Simulation summary

formula, system, functional, remark, "energy of the saddle point relative to the starting site, without zero-point energy [eV]"
N in-diffusion at Ni/Si-terminated NiSi(010), "cell axes with b < a < c, weakest-bound atom of 5.2 N/nm² adsorbed (3 per cell), the other adatoms kept on the surface, from the most stable site within the top 2.15 Å to the most stable site 2.15–4.3 Å below the surface", r²SCAN+rVV10 on rescaled rev-vdW-DF2 geometries, "not checked against measurements; not the effective barrier, as the route passes a lower minimum that would trap the atom", 1.55
S ingress at the Si-terminated (111) face of TiSi₂ (C54), "axes a < b < c, 1.5 S atoms/nm², from its most stable site up to 2.15 Å deep to that 2.15 to 4.3 Å deep", r²SCAN+rVV10 on rescaled rev-vdW-DF2 geometries, "not checked against measurements; the clean surface is partly reconstructed; a host atom moved far off its site; metastable, as a structure with a displaced host atom lies lower; the saddle leads to a state with a displaced host atom; not the effective barrier, as the route passes a lower minimum that would trap the atom", 2.29
outward hopping of O atoms at the CoAl(110) surface with Al/Co termination, "O coverage 10.3 nm⁻² (7 per cell), least strongly bound atom, lowest-energy site at depth 2.15–4.3 Å → lowest-energy subsurface site at depth ≤ 2.15 Å, others stay on the surface", r²SCAN+rVV10 on rescaled rev-vdW-DF2 geometries, "not checked against measurements; the slab may have a lower magnetic state; magnetic, but relaxed without spin; not the effective barrier, as the route passes a lower minimum that would trap the atom", 0.07
H in-diffusion at Al/Rh-terminated RhAl(110), "H overlayer of areal density 10.6 nm⁻² (8 atoms per cell), most weakly held atom penetrating from its optimal site no more than 2.15 Å beneath the surface to its optimal site 2.15 to 4.3 Å beneath it, remainder left adsorbed", RPBE on rescaled rev-vdW-DF2 geometries, "not checked against measurements; not the effective barrier, as the route passes a lower minimum that would trap the atom", 0.46
outward diffusion of S at the stepped Ir(211) surface, "1.4 S atoms/nm², from its most stable site 2.15 to 4.3 Å deep to that up to 2.15 Å deep", BEEF-vdW on rescaled rev-vdW-DF2 geometries, "not checked against measurements; metastable, as a structure with a displaced host atom lies over 1 eV lower; the saddle leads to a state with a displaced host atom; not the effective barrier, as the route passes a lower minimum that would trap the atom", 0.17
outward diffusion of O at the Si-terminated hexagonal MoSi2(10-11) surface, "the most weakly bound atom of an adsorbed layer of 5.6 O atoms/nm² (4 per cell), with the others left on the surface, from its most stable site up to 2.15 Å deep to that on the surface", BEEF-vdW on rescaled rev-vdW-DF2 geometries, "not checked against measurements; the saddle leads to a state with a displaced host atom; not the effective barrier, as the route passes a lower minimum that would trap the atom", 0.08
outward transport of carbon atoms at the NiAl (100) facet terminated by aluminum, "C_sub → C_ads at 1.5 atoms nm⁻², minimum-energy sites, subsurface site taken within the first 2.15 Å", BEEF-vdW on rescaled rev-vdW-DF2 geometries, "not checked against measurements; a host atom moved far off its site; metastable, as a structure with a displaced host atom lies lower; a lower minimum on the inner side makes the barrier from there higher; the saddle leads to a state with a displaced host atom; not the effective barrier, as the route passes a lower minimum that would trap the atom", 0.00
H in-diffusion at Co/Si-terminated CoSi(100), "H overlayer of areal density 10.3 nm⁻² (8 atoms per cell), most weakly held atom penetrating from its optimal site no more than 2.15 Å beneath the surface to its optimal site 2.15 to 4.3 Å beneath it, remainder left adsorbed", r²SCAN+rVV10 on rescaled rev-vdW-DF2 geometries, "not checked against measurements; the slab may have a lower magnetic state; metastable, as a structure with two adatoms bonded lies lower; a lower minimum on the outer side makes the barrier from there higher; not the effective barrier, as the route passes a lower minimum that would trap the atom", 0.80
outward diffusion of N at the stepped Rh(211) surface, "the most weakly bound atom of an adsorbed layer of 5.6 N atoms/nm² (4 per cell), with the others left on the surface, from its most stable site 2.15 to 4.3 Å deep to that up to 2.15 Å deep", rev-vdW-DF2, "not checked against measurements; not the effective barrier, as the route passes a lower minimum that would trap the atom", 1.14
outward diffusion of H at the Mo(110) surface, "the most weakly bound atom of an adsorbed layer of 10.7 H atoms/nm² (6 per cell), with the others left on the surface, from its most stable site 2.15 to 4.3 Å deep to that up to 2.15 Å deep", RPBE on rescaled rev-vdW-DF2 geometries, "not checked against measurements; not the effective barrier, as the route passes a lower minimum that would trap the atom", 0.32